Calculated properties

When a (101̄1) slab of Cu₃Sc₄O₈ [R3̄m, #166] is calculated with r²SCAN, the surface energy is 0.85 J/m^2.